Simulation summary

hydrogenated amorphous silicon (a-Si:H) containing 10% hydrogen (H12Si108 supercell), reaction Si-Si + H2S → Si-SH + H-Si of one molecule with one Si-Si bond, representative 2.29 Å Si–Si bond, attacked Si with 1 H + 3 Si neighbours, leaving Si with 4 Si at 103°, 113°, 123° to the bond; transition-state theory on r2SCAN+rVV10 (remark: not checked against measurements; a learned potential made the glass; some cells of the glass have a lower form; may be several orders of magnitude too high; the attacked bond doesn't fully break; no tunnelling or back reaction); log10 of the rate in s⁻¹, normalized per bond, at the equilibrium gas loading for 1 bar and 25 °C: -23.7
a-HfSiO4, reaction Si-O + HCl → Si-Cl + H-O of one molecule with one Si-O bond, one representative site, d(Si–O) = 1.62 Å, ∠Si–O–Si = 138°, attacked Si bound to 4 O, leaving O to 2 Si; transition-state theory on r2SCAN+rVV10 (remark: not checked against measurements; a learned potential made the glass; other bonds change too; may be several orders of magnitude too high; the search is unsure in glasses with a metal; rough, as the saddle's unstable mode wasn't resolved; the attacked bond doesn't fully break; no tunnelling or back reaction); log10 of the rate in s⁻¹, normalized per bond, at the equilibrium gas loading for 1 bar and 25 °C: -25.7